First-principles data

According to r²SCAN, a self-trapped hole in Cu2Ga2SeS3 (C2) (remark: no self-trapped carrier was found) has a self-trapping energy E_ST of 0.00 eV.

At the r²SCAN level, a hole trapped by its own lattice distortion in BaMgAsF (P4/nmm, No. 129) (remark: no self-trapped carrier was found) shows a self-trapping energy E_ST of 0.00 eV.

At the r²SCAN level, a self-trapped hole in M'-LuTaO4 (P2/c) shows a self-trapping energy E_ST of 0.47 eV, an E_t − E_v of 1.81 eV and a lattice distortion energy of 1.34 eV.

According to r²SCAN, a hole trapped by its own lattice distortion in CuGaOS (P21/c, No. 14) (remark: no self-trapped carrier was found) has a self-trapping energy E_ST of 0.00 eV.